DFT results

C16H13FN2O6 (P2_1) was studied in r2SCAN+rVV10, where its electron effective mass equals 19.00 m0. Within DFT-r2SCAN, ScTi3Fe8 (R3m) (remark: metallic, and in good metals electrons carry most of the heat) is found to have a ratio of bulk to shear moduli (K/G) of 1.60, a speed of sound (longitudinal) of 6.24 km/s, a transverse speed of sound of 3.64 km/s, an average acoustic velocity of 4.04 km/s, a Debye characteristic temperature of 504 K and a minimum lattice contribution to the thermal conductivity of 1.3 W/(m·K). Within DFT-r2SCAN, LaMg3Zn (P21/m) is found to have a bare conduction-electron plasma energy E_p of 3.10 eV, a minimum unscreened plasma energy over polarizations of 2.53 eV, a position of the lowest plasmon resonance of 11.09 eV, a LSPR quality factor −ε′/ε″ (λ = 633 nm) of 0.60, a fraction of incident sunlight absorbed by an opaque specimen of 31 % and a visible light transmission (VLT) through a 10 nm film of 24 %. Within r2SCAN+rVV10, Mo2TeSeS2 (P3m1) is found to have a CIELAB lightness L* of 71, a CIELAB a* of 0.00, a CIELAB b* of -4 and a C* of 4. Within r2SCAN+rVV10, Ca2BiAt (R-3m) is found to have a zz component of the Ca electric-field-gradient tensor in its principal axis system of 1.53 ×10²¹ V/m², a Ca-site field-gradient asymmetry parameter of 0.00, a Ca NQCC (absolute value) of 1.51 MHz, a Ca NQR frequency ν_NQR (highest line) of 0.323 MHz, a zz component of the Bi electric-field-gradient tensor in its principal axis system of 10.8 ×10²¹ V/m² and a Bi-site field-gradient asymmetry parameter of 0.00. Sc3Ir4Ga (Pmmm) was studied in DFT-r2SCAN, where its electronic density of states N(E_F) with SO coupling equals 0.13 per eV per atom. NiMnTeO6 (P4_2nm) was studied in r2SCAN+U shifted to the HSE06 gap, where its theoretical E_onset − E_g equals 0.17 eV, its absorption threshold for vertical transitions at α = 10 μm⁻¹ equals 2.47 eV, its linear absorption coefficient (direct transitions, 589 nm) equals 6.0 per μm and its ideal solar conversion efficiency of a 0.5 micron thick PV cell without phonon-assisted absorption equals 23.3 %. Within r2SCAN+U, Cs2NpO2Br4 (C2/m) is found to have a magnetisation μ_0M of 0.039 T. TlBa2OsO6 (C2/m) was studied in DFT-r2SCAN, where its formation energy equals -1.9 eV/atom. CuMnNp2O8 (P-1) was studied in r2SCAN+U, where its net magnetization equals 0.1 μB per atom. Within DFT-r2SCAN, La4CoGa12 (Im-3m) is found to have a 4s orbital population per Ga atom (occupied states) of 1.1, a gallium 4s band centre (filled states only, Fermi level at zero) of -5.79 eV, a 4p orbital population per Ga atom (occupied states) of 1.9 and a gallium 4p band centre (filled states only, Fermi level at zero) of -2.85 eV. BiCoSeO6 (P-31c) was studied in r2SCAN+U, where its in-plane (ab) hole effective mass equals 1.7 m0 and its m_h* along c equals 0.97 m0.